DFT results

Within LDA on r2SCAN+rVV10 geometries, an unsupported (110) nanosheet comprising 4 cationic layers of orthorhombic Pbcn-HfO2 (indexed on a 4.9 × 5.7 × 5.2 Å cell, bare) (remark: not checked against measurements) is found to have a γ_surf (mean of both faces) of 1.62 J m⁻², a relative energy with the bulk monoclinic (P21/c) phase set to zero of 680.3 meV per cation, a parent-crystal ΔE vs. bulk monoclinic (P21/c) of 184.9 meV per cation and a magnitude of the vacuum potential step across the slab of 0.00 eV.
a free-standing (112) film of 7 cation layers cut from tetragonal (P42/nmc) ZrO2 (indexed on a 3.6 × 3.6 × 5.2 Å cell, bare) was studied in one-shot HSE06 on r2SCAN+rVV10 orbitals and geometries (remark: not checked against measurements), where its γ_surf (mean of both faces) equals 1.54 J m⁻², its relative energy with the bulk monoclinic (P21/c) phase set to zero equals 603.9 meV per cation and its parent-crystal ΔE vs. bulk monoclinic (P21/c) equals 96.6 meV per cation.
a free-standing (001) film of 6 cation layers cut from anatase (I41/amd) TiO2 (2×2 cell, with 1 H2O taken up on each face per 57 Å² cell) was studied in one-shot HSE06 on r2SCAN+rVV10 orbitals and geometries (remark: the same calculation in r2SCAN+rVV10 missed its lab check), where its γ_surf (mean of both faces, relative to the crystal and free H2O at 0 K) equals 0.70 J m⁻² and its E_ads per H2O on the clean slab (negative if exothermic) equals -1.357 eV.
an unsupported 6-cation-layer Hf0.5Zr0.5O2 (010) slab cleaved from the monoclinic P21/c phase (Hf and Zr in alternate planes, with 2 × (O added as a peroxide) on each face per 27 Å² cell) was studied in LDA on r2SCAN+rVV10 geometries (remark: not checked against measurements), where its γ_surf (mean of both faces, relative to the crystal and free O2 at 0 K) equals 1.14 J m⁻², its E_form from bulk monoclinic P21/c and free molecular O2 at 0 K equals 314.4 meV per cation, its adsorption energy per O atom as peroxide, relative to the bare film and O2 (negative if favorable) equals -0.422 eV and its magnitude of the vacuum potential step across the slab equals 0.02 eV.
the orthorhombic titanium monosilicide (111) surface [Pnma] (outer planes as cut: Si/Ti/Si/Si at depths of 0.0/0.1/0.8/1.1 Å, axes: 6.5 × 3.6 × 5.0 Å) was studied in RPBE//rev-vdW-DF2 (remark: not checked against measurements), where its γ_surf (at mid-range chemical potentials) equals 2.01 J m⁻².
Within r2SCAN on r2SCAN+rVV10 geometries, the 12-cation-layer free-standing (110) slab of NaCl-type AlN (Fm-3m) (bare) (remark: not checked against measurements) is found to have a γ_surf (mean of both faces) of 3.55 J m⁻², a total energy with respect to the bulk wurtzite structure (space group P63mc) of 755.0 meV per cation, an energy of the crystal that it was cut from relative to the bulk wurtzite (P63mc) phase of 331.0 meV per cation and a magnitude of the vacuum potential step across the slab of 0.00 eV.
Within RPBE//rev-vdW-DF2, the cubic cobalt monosilicide (310) surface [P2_13] (outer planes as cut: Si/Co/Si/Co at depths of 0.0/0.1/0.4/0.6 Å) (remark: not checked against measurements) is found to have a γ_surf of 2.16 J m⁻².
Within r2SCAN+rVV10//rev-vdW-DF2, the (101) surface of RhSi [Pnma] (outer planes as cut: Si/Rh2/Rh2/Si at depths of 0.0/0.2/1.9/2.2 Å, axes: 5.6 × 3.1 × 6.4 Å) (remark: not checked against measurements) is found to have a γ_surf (at mid-range chemical potentials) of 3.07 J m⁻².
Within PBEsol on r2SCAN+rVV10 geometries, an unsupported w-GaN(0001) film (P6_3mc, 3 cation layers) (2×2 cell, with 3 × (OH⁻ added on the positive face and H⁺ added on the negative face) per 35 Å² cell) (remark: not checked against measurements) is found to have a γ_surf (mean of both faces, relative to the crystal and free H2O at 0 K) of 0.19 J m⁻² and an excess energy over bulk wurtzite (space group P63mc) and isolated H2O at 0 K of 70.8 meV per cation.
a free-standing (11-20) film of 6 cation layers cut from α (corundum, R-3c) Al2O3 (indexed on a 4.8 × 4.8 × 13.0 Å cell, with 2 H2O taken up on each face per 36 Å² cell) was studied in PBEsol on r2SCAN+rVV10 geometries (remark: the same calculation in r2SCAN+rVV10 missed its lab check), where its γ_surf (mean of both faces, relative to the crystal and free H2O at 0 K) equals 0.40 J m⁻² and its E_ads per H2O on the clean slab (negative if exothermic) equals -1.943 eV.
The (01-11) surface of Ni2Al3 [P-3m1] (outer planes as cut: Al/Ni/Al/Ni at depths of 0.0/0.4/0.9/1.4 Å, axes: 4.0 × 4.0 × 4.9 Å) was studied in optB88-vdW//rev-vdW-DF2 (remark: not checked against measurements), where its γ_surf equals 1.69 J m⁻².
a free-standing β-Ga2O3 (100) slab (C2/m phase) with 4 cation layers (indexed on a 12.2 × 3.0 × 5.8 Å cell, bare) was studied in r2SCAN+rVV10 (remark: not checked against measurements), where its γ_surf (mean of both faces) equals 0.88 J m⁻², its energy relative to the bulk β (C2/m) phase equals 243.5 meV per cation and its magnitude of the vacuum potential step across the slab equals 0.01 eV.
Within RPBE//rev-vdW-DF2, the hexagonal WAl5 (10-12) surface [P6_322] (outer planes as cut: Al2/Al2/AlW/Al2 at depths of 0.0/0.5/1.0/1.5 Å) (remark: not checked against measurements) is found to have a γ_surf (at mid-range chemical potentials) of 1.49 J m⁻².